Calculated properties

rhombohedral LaAlO$_3$, interstitial Pd by r²SCAN (remark: the spin is unsure; a lower state may be missing) -> unpaired electrons (charge +2) 0.0, unpaired electrons (charge +1) 1, unpaired electrons (charge 0) 0.0, local moment on the Pd atom (charge +1, in its PAW sphere) 0.59 μB
Ga$_3$AlP$_4$ in #215, Ba replacing Ga, an ordered alloy by r²SCAN -> unpaired electrons (charge +1) 0.0, unpaired electrons (charge 0) 1, unpaired electrons (charge -1) 0.0, local moment on the Ba atom (charge 0, in its PAW sphere) 0.04 μB
BiSbTe3 in P2/m, W on Sb's site, an ordered alloy by r2SCAN+rVV10 (remark: the spin is unsure) -> unpaired electrons (charge 0) 3, local moment on the W atom (charge 0, in its PAW sphere) 2.27 μB
ZrO$_2$ in #29, Rh replacing Zr by r²SCAN (remark: the spin is unsure) -> unpaired electrons (charge -5) 0.0
GaAlSb$_2$ in #115, Pd replacing Ga, an ordered alloy by r2SCAN+rVV10 (remark: the spin is unsure; a lower state may be missing) -> unpaired electrons (charge 0) 1, local moment on the Pd atom (charge 0, in its PAW sphere) 0.24 μB
wurtzite BeO in P63mc, interstitial Pd by r²SCAN (remark: the spin is unsure; a lower state may be missing) -> unpaired electrons (charge -4) 0.0, local moment on the Pd atom (charge +3, in its PAW sphere) 0.56 μB, local moment on the Pd atom (charge +1, in its PAW sphere) 0.69 μB
Al7BN8 in Cm, C on B's site, an ordered alloy by r²SCAN -> unpaired electrons (charge -2) 1, local moment on the C atom (charge -2, in its PAW sphere) 0.43 μB
As$_2$Se$_3$ in #12, interstitial Mn by r2SCAN+rVV10 (remark: a lower state may be missing) -> unpaired electrons (charge +2) 5, unpaired electrons (charge -1) 4, local moment on the Mn atom (charge +2, in its PAW sphere) 4.31 μB, local moment on the Mn atom (charge -1, in its PAW sphere) 3.88 μB
Ga7AlAs8 in F-43m, interstitial Ru, an ordered alloy by r²SCAN (remark: the spin is unsure; a lower state may be missing) -> unpaired electrons (charge +2) 0.0, unpaired electrons (charge +1) 1, unpaired electrons (charge 0) 2, local moment on the Ru atom (charge +1, in its PAW sphere) 0.79 μB, local moment on the Ru atom (charge 0, in its PAW sphere) 1.49 μB
ferroelectric LiNbO$_3$, Ag replacing Li by r²SCAN (remark: the spin is unsure) -> unpaired electrons (charge +4) 0.0, unpaired electrons (charge +3) 1, unpaired electrons (charge +1) 1, unpaired electrons (charge 0) 0.0, local moment on the Ag atom (charge +3, in its PAW sphere) 0.30 μB, local moment on the Ag atom (charge +1, in its PAW sphere) 0.45 μB
AlSb in #216, Pd replacing Al by r2SCAN+rVV10 (remark: the spin is unsure) -> unpaired electrons (charge 0) 1, unpaired electrons (charge -2) 1, unpaired electrons (charge -3) 0.0, local moment on the Pd atom (charge 0, in its PAW sphere) 0.26 μB, local moment on the Pd atom (charge -2, in its PAW sphere) 0.28 μB
InAl3As4 in P-43m, K on In's site, an ordered alloy by r²SCAN (remark: the spin is unsure) -> unpaired electrons (charge 0) 2, unpaired electrons (charge -1) 1, unpaired electrons (charge -2) 0.0, local moment on the K atom (charge 0, in its PAW sphere) 0.08 μB